{"compound": "tetragonal ordered In₀.₂₅Ga₀.₂₅Al₀.₅N", "space_group": "P4̄2m", "method": "r2SCAN meta-GGA", "computed band gap [eV]": 2.4}
{"compound": "CaRu3B2", "space_group": "P6/mmm", "method": "DFT (PBEsol)", "ab-plane ρ × λ [10⁻¹⁶ Ω m²]": 10.79, "ρ_0 × λ (∥ c) [10⁻¹⁶ Ω m²]": 4.436, "ν_VRH": 0.341, "longitudinal wave velocity of the polycrystalline aggregate [km/s]": 6.403, "polycrystalline shear wave velocity [km/s]": 3.145, "Debye temperature derived from elastic moduli [K]": 448.4}
{"compound": "rhombohedral niobium gallium carbide Nb₂GaC", "space_group": "R3m", "method": "MACE-MPA-0 (machine-learned potential)", "cell volume per atom [Å^3/atom]": 15}
{"compound": "tetragonal SrMg₆Ga₂ intermetallic", "space_group": "P4/mmm", "method": "PET-OMat-S (machine-learned potential)", "cell volume per atom [Å^3/atom]": 24}
{"compound": "tetragonal platinum copper silicide Pt₂CuSi", "space_group": "P4/mmm", "method": "sX-LDA", "computed band gap [eV]": 0.0}
{"compound": "tetragonal CdLiNaO₄Ti", "space_group": "I4̄", "system": "biaxial ε_∥ = +1.5%, (001) plane", "method": "r2SCAN meta-GGA", "lowest optical phonon frequency at Γ (imaginary shown as negative) [cm^-1]": 137.7, "orientationally averaged electronic relative permittivity ε_r,∞": 3.384, "long-wavelength refractive index n_∞ averaged over polarisation directions": 1.840, "double refraction (n_e − n_o)": 0.041}
{"compound": "monoclinic gold aluminum gallium oxide Au₃AlGa₂O₆", "space_group": "C2/m", "method": "GW (G₀W₀@r2SCAN)", "computed smallest valence-to-conduction band gap at the same k-point [eV]": 1.653}
{"compound": "HfTiSe2Te2", "space_group": "Pm", "system": "+1.5% biaxial strain in the (100) plane", "method": "r2SCAN+D3(BJ)", "cell volume per atom [Å^3/atom]": 27}
{"compound": "orthorhombic C₃GeSnTi₃", "space_group": "Amm2", "method": "HISS", "cell volume per atom [Å^3/atom]": 16}
{"compound": "triclinic cesium copper fluoride Cs₃CuF₆", "space_group": "P1̄", "system": "at 4 GPa", "method": "HISS", "largest local spin magnetic moment μ_spin [μ_B]": 1.355}
{"compound": "Ba3Hf2S7", "space_group": "I4/mmm", "method": "revTPSS", "remark": "doubtful: it includes the strain energy of another functional's geometry", "E_form [eV per atom]": -2.0}
{"compound": "NiAu2Zn", "space_group": "P4mm", "method": "PET-OMat-S (machine-learned potential)", "arithmetic mean of the Voigt and Reuss shear moduli [GPa]": 23.43, "E_VRH [GPa]": 66.43, "C11 [GPa]": 153.5, "C12 [GPa]": 121.0, "C13 [GPa]": 130.9, "C33 [GPa]": 139.0}